DFT results

Task: estimate the PBE0-D3(BJ)/SMD//B3LYP-D4 result for HF + Zr(OH)3(NHZr(OH)3) → Zr(OH)3(NH2) + ZrF(OH)3 (in water) (solutes in molecular (undissociated) form, 1 M in pure water, implicit solvation only) (remark: checked against only a few measurements; the continuum hydrates HF too weakly).
Answer: Gibbs free energy of reaction at 25 °C -124.3 kJ/mol

Q: What does ωB97M-V/SMD//B3LYP-D4 give for the aq. reaction producing CH3COOH + Si(OH)(GeH3)2(SiH3) from CH3C(O)OOH + SiH(GeH3)2(SiH3) (solutes in molecular (undissociated) form, 1 M in pure water, implicit solvation only) (remark: checked against only a few measurements)?
A: The Gibbs free energy of reaction at 25 °C is -398.4 kJ/mol and the reaction energy (electronic, no ZPE or thermal corrections) is -405.6 kJ/mol.

Task: estimate the LC-ωPBE-D3(BJ)/SMD//B3LYP-D4 result for the aqueous reaction HCl + GaCl2(AsH2)(H2O) → AsH3 + GaCl3(H2O) (undissociated molecules at 1 mol/L in pure water, no explicit solvent) (remark: checked against only a few measurements).
Answer: Gibbs free energy of reaction at 25 °C -55.5 kJ/mol

Q: What does r2SCAN-D4/SMD//B3LYP-D4 give for the aqueous reaction H3PO4 + SiF(OH)3 → H2O + SiF(OH)2(OP(O)(OH)2) (undissociated molecules at 1 mol/L in pure water, no explicit solvent) (remark: checked against only a few measurements)?
A: The Gibbs free energy of reaction at 25 °C is 14.4 kJ/mol.